Calculated properties

Sb₂TeS₂ (space group C2/m) by r2SCAN+rVV10 → ΔEf -0.22 eV atom⁻¹
SnHfO₄ (space group Cmmm) by r2SCAN+rVV10 → ΔEf -2.88 eV atom⁻¹
HgSiN₂ (space group Pna2₁) by r2SCAN → ΔEf -0.34 eV atom⁻¹
Cu₆Ca₂As₅ (space group I4/mmm) by r2SCAN → ΔEf -0.44 eV atom⁻¹
MnP-type WP by r2SCAN → ΔEf -0.39 eV atom⁻¹
orthorhombic MoBi₂O₆ by r2SCAN+rVV10 → ΔEf -1.80 eV atom⁻¹
HfCu₄Se₄ (space group I4̄2m) by r2SCAN → ΔEf -0.58 eV atom⁻¹
CuHf₂Ge₂ (space group P4/mbm) by r2SCAN → ΔEf -0.48 eV atom⁻¹
Pb₂BO₃Br (space group P321) by HSE06 → ΔEf -1.68 eV atom⁻¹
Pt₂K (space group Fd3̄m) by r2SCAN → ΔEf -0.28 eV atom⁻¹
Ba₃Ge₂P₄ (space group P2₁/c) by r2SCAN+rVV10 → ΔEf -0.93 eV atom⁻¹
LiNbO2 (space group P63/mmc) by r2SCAN → ΔEf -2.61 eV atom⁻¹